{"formula": "BFO₄S", "sg": "R3, rhombohedral", "xc": "r2SCAN", "calculated E_gap [eV]": 7.73}
{"formula": "C₅Ti₂V₃", "sg": "R3̄m, rhombohedral", "xc": "r2SCAN", "calculated E_gap [eV]": 0.00}
{"formula": "Al₃O₇P", "sg": "R3m, rhombohedral", "xc": "HSE06", "calculated E_gap [eV]": 7.41}
{"formula": "Cu₃F₄O", "sg": "C2/c, monoclinic", "xc": "HSE06", "calculated E_gap [eV]": 3.69}
{"formula": "HfIr", "sg": "P2₁/m, monoclinic", "case": "NSP calculation", "xc": "r2SCAN", "calculated E_gap [eV]": 0.00}
{"formula": "As₄Cd", "sg": "P4₁2₁2, tetragonal", "xc": "HSE06", "calculated E_gap [eV]": 0.93}
{"formula": "P₂SeSi₂", "sg": "Imm2, orthorhombic", "xc": "r2SCANh", "calculated E_gap [eV]": 1.66}
{"formula": "BiGa₃InKNa₃Sb₁₅", "sg": "Pm, monoclinic", "xc": "HSE06", "calculated E_gap [eV]": 0.64}